DFT results

r²SCAN predicts that the (110) face of tetragonal V3W5 (#123) (6.5 Å thick film) has a calculated band gap of 0.00 eV.

PBEsol gives orthorhombic Y3MoC3 (#63) a density of states within about 0.4 eV of the Fermi energy of 0.427 states/eV per atom.

PBEsol gives the neutral Zr vacancy (V_Zr) (site 2 of 2) in a sheet of Zr3TaSe8 (36-site supercell) a work function φ of 5.63 eV.

r²SCAN gives the neutral In vacancy (V_In) (next to 6 As) in triclinic In6As5Sb (#2) (24-atom supercell, referenced to the pure elements) (remark: doubtful: it includes the strain energy of another functional's geometry) an energy of formation of 1.85 eV.

r²SCAN predicts that the (100) face of tetragonal Cu2CdSiS4 (#121) (8.1 Å thick film) has a valence band maximum below the vacuum level of 5.75 eV.

PBEsol gives the (10-10) surface of Sc2Co3Ga (P63/mmc) (12.9 Å film) a γ_surf of 2.25 J/m².

BEEF-vdW predicts that the (110) face of cubic VMnRuZn (#216) (8.3 Å thick film) (remark: doubtful) has a calculated band gap of 0.00 eV.

HSE06 predicts that Br on the Si site (Br_Si) in beta-MoSi2 (1 of 18 replaced) has a calculated gap between the highest occupied and lowest unoccupied levels of 0.000 eV.